Calculated properties

CsCl-type MgO by r²SCAN0 -> computed smallest direct band-gap energy E_g,dir 6.96 eV, density ρ 3.80 g/cm^3, E_hull (compound itself excluded from the hull) 836 meV per atom [lab value: MgO (Fm-3m): band gap = 8.0 eV (probably optical gap); MgO (periclase, Fm-3m): density = 3.6 g/cm³ (specific gravity)]
monoclinic RbSr3Cu11AuO16 (Cm, monoclinic) by HSE06 -> net spin moment 0.0 Bohr magnetons per atom
Ba6SrCuSn8O24 (Cm) by r²SCANh -> E_form -2.3 eV atom⁻¹
monoclinic Eu3(BO3)2 (C2/c, monoclinic) by r2SCAN -> shear modulus G 35 GPa, E 91 GPa